Task: estimate the r²SCAN+D4 result for Bi3S4 (R-3m).
Answer: total magnetic moment per atom 0.00 μB/atom

Task: estimate the HSE result for orthorhombic CaLaAlO4 (Cmcm).
Answer: theoretical minimum direct band gap 4.76 eV

In the lab, Cd2Ta2O7 (Fd-3m) shows a band gap of 3.35 eV.
Q: What does HSE give for pyrochlore Cd2Ta2O7?
A: The theoretical band gap is 3.65 eV.

Q: What does r²SCAN+rVV10 give for trigonal ordered Mg0.8Cd0.2Se (P3m1)?
A: The volumetric mass density is 3.78 g/cc, the energy relative to competing phases is 17 meV/atom and the cohesive energy (E_coh) is 3.52 eV/atom.

Task: estimate the r²SCAN result for SrFeTeO6 (C2).
Answer: G 46 GPa and Young's modulus of elasticity 119 GPa

Task: estimate the r²SCAN+rVV10 result for orthorhombic AgCd2AlS4(1 2 0) surface (Pmn2_1).
Answer: surface energy σ 0.53 J/m²

Task: estimate the r²SCAN result for tetragonal NaPdH2 (P4/mmm).
Answer: ΔEf -0.30 eV/atom

Task: estimate the HSE result for tetragonal ordered Mg0.5Cd0.5SiP2 (I-4).
Answer: theoretical minimum direct band gap 2.12 eV, theoretical energy gap including spin-orbit interaction 2.11 eV, volumetric mass density 3.13 g/cc and energy relative to competing phases -2 meV/atom

Task: estimate the the study of adsorption in HSE06+D4 (starting from r²SCAN's structures) result for tetragonal CaPd2Au4(1 1 0) surface (I4/mmm).
Answer: HSE06-D4 adsorption energy of OH 0.04 eV, energy change on oxygen adsorption using the HSE06 hybrid functional with Grimme's D4 dispersion 1.60 eV and E_ads(O) − E_ads(OH) (HSE06+D4) 1.56 eV

Q: What does r²SCAN give for orthorhombic RhAg24Sn7 (Imm2)?
A: The ΔEf is 0.04 eV/atom.

Q: What does the study of a defect (r²SCAN+rVV10, against HSE06's band edges) give for a P-on-S substitution in orthorhombic Mg2CdSeS2 (Cmc2_1)?
A: The formation energy of the defect with the Fermi level at mid-gap, under growth conditions that favour it is 1.50 eV.

Task: estimate the the study of a defect in DD-RSH-CAM (with r²SCAN's lattice and size correction) result for S in an interstitial position in rhombohedral ZnInGaO4 (R3m).
Answer: depth of the defect donor level below the conduction band edge (DD-RSH-CAM functional) 1.11 eV and distance of the deepest charge transition level from the closer band edge, calculated with DD-RSH-CAM 1.71 eV

Task: estimate the r²SCAN+rVV10 result for orthorhombic KAg2NbSe4(0 1 0) surface (Ama2).
Answer: valence band maximum below the vacuum level 5.15 eV

Q: What does RPBE give for monoclinic Sc6GeS5 (C2/m)?
A: The Ead of N using RPBE is 0.11 eV.

Task: estimate the HSE result for LaFeTeO6 (P312).
Answer: theoretical minimum direct band gap 3.85 eV, volumetric mass density 5.71 g/cc and energy relative to competing phases -35 meV/atom

Experiment gives FeSn (P6/mmm) an ordered moment of 1.5 μB (B35, for Fe, 77 K).
Task: estimate the r²SCAN result for kagome FeSn (P6/mmm).
Answer: highest magnetic moment on any atom 2.60 μ_B, net magnetization 0.76 T, absolute value of the spin polarization at EF 7 % and energetic preference for ferromagnetism over the lowest-lying alternative ordering 12 meV per magnetic atom